Calculated properties

| Crystal | System | Method | Remark | Result |
|---|---|---|---|---|
| gaseous Ta(OMe)⁺ | quartet, cation of: methoxotantalum | ωB97X-D3(BJ) | a ground state's spin is unsure | zero-point energy 1.141 eV; lowest harmonic wavenumber 157 cm-1; highest harmonic wavenumber 3206 cm-1 |
| gaseous GeF4(NH3) | name: amminetetrafluorogermanium | ωB97X-D3(BJ) | - | zero-point energy 1.346 eV |
| gaseous W(CO)4(OH2) | name: aquatetracarbonyltungsten | ωB97X-D3(BJ) | - | zero-point energy 1.599 eV |
| gaseous Cu(acac)(NCMe)⁻ | doublet, anion of: (acetonitrile)(acetylacetonato)copper | ωB97X-D3(BJ) | the ion is at best metastable | zero-point energy 4.257 eV |
| gaseous Al(vinyl)Cl2⁻ | doublet, anion of: dichloro(vinyl)aluminium | ωB97X-D3(BJ) | - | zero-point energy 1.206 eV; lowest harmonic wavenumber 80 cm-1; highest harmonic wavenumber 3172 cm-1 |
| gaseous NiCl2 | name: nickel dichloride | ωB97X-D3(BJ) | - | zero-point energy 0.064 eV |
| gaseous GeCl4(NHMe2) | name: tetrachloro(dimethylamine)germanium | ωB97X-D3(BJ) | - | zero-point energy 2.801 eV |
| gaseous SbHBr2⁻ | doublet, anion of: dibromohydridoantimony | ωB97X-D3(BJ) | - | zero-point energy 0.197 eV |
| gaseous AlMe2(SiH3)⁺ | doublet, cation of: dimethyl(silyl)aluminium | ωB97X-D3(BJ) | - | zero-point energy 2.577 eV |
| gaseous SiF3(NH2)⁻ | doublet, anion of: aminotrifluorosilane | ωB97X-D3(BJ) | the ion is at best metastable | zero-point energy 0.920 eV; lowest harmonic wavenumber 173 cm-1; highest harmonic wavenumber 3710 cm-1 |
| gaseous SiH2(NsBu2)⁺ | singlet, cation of: (di-sec-butylamido)dihydridosilicon | ωB97X-D3(BJ) | - | zero-point energy 7.415 eV |
| gaseous LaEtCl2⁺ | doublet, cation of: dichloro(ethyl)lanthanum | ωB97X-D3(BJ) | - | zero-point energy 1.740 eV |
| gaseous Nb(O)H2 | name: dihydridooxoniobium | ωB97X-D3(BJ) | - | zero-point energy 0.395 eV |
| gaseous Mo(MeCp)(CO)2⁻ | singlet, anion of: dicarbonyl(methylcyclopentadienyl)molybdenum | ωB97X-D3(BJ) | - | zero-point energy 3.534 eV |
| gaseous RuCpMe(CO)2⁻ | doublet, anion of: dicarbonyl(cyclopentadienyl)(methyl)ruthenium | ωB97X-D3(BJ) | - | zero-point energy 3.688 eV |
| gaseous ZnH(vinyl)⁻ | doublet, anion of: hydrido(vinyl)zinc | ωB97X-D3(BJ) | more diffuse functions might bind the anion more; the ion is at best metastable | zero-point energy 1.224 eV; lowest harmonic wavenumber 110 cm-1; highest harmonic wavenumber 3139 cm-1 |
| gaseous Co(CO)2(NO)(NCMe)⁺ | doublet, cation of: (acetonitrile)dicarbonyl(nitrosyl)cobalt | ωB97X-D3(BJ) | - | zero-point energy 1.885 eV |
| gaseous Ru(CO)4(NH3)⁺ | doublet, cation of: amminetetracarbonylruthenium | ωB97X-D3(BJ) | - | zero-point energy 1.986 eV |
| gaseous CH3CHF⁺ | singlet, cation of: 1-fluoroethyl radical | ωB97X-D3(BJ) | - | zero-point energy 1.494 eV; lowest harmonic wavenumber 118 cm-1; highest harmonic wavenumber 3203 cm-1 |
| gaseous BClBr2 | name: dibromochloroborane | ωB97X-D3(BJ) | - | zero-point energy 0.183 eV |
| gaseous Ru(CO)2(PF3)⁻ | doublet, anion of: dicarbonyl(trifluorophosphine)ruthenium | ωB97X-D3(BJ) | - | zero-point energy 0.702 eV |
| gaseous IrCp(chd) | name: (1,3-cyclohexadiene)(cyclopentadienyl)iridium | ωB97X-D3(BJ) | - | zero-point energy 5.770 eV |
| gaseous GeCl4(NH3)⁻ | doublet, in loosely held pieces, anion of: amminetetrachlorogermanium | ωB97X-D3(BJ) | - | zero-point energy 1.109 eV |
| gaseous TaOF3⁺ | doublet, cation of: trifluorooxotantalum | ωB97X-D3(BJ) | - | zero-point energy 0.241 eV; lowest harmonic wavenumber 33 cm-1; highest harmonic wavenumber 801 cm-1 |